First-principles data

## monoclinic Zn<sub>5</sub>In<sub>2</sub>TeSe<sub>7</sub> [Cm, #8]
PBEsol results
hole mass (harmonic mean over directions): 0.488 m_e
energy of mixing from Zn5In2Se8 and Zn5In2Te8 in the I-4m2 structure: 7.219 meV/atom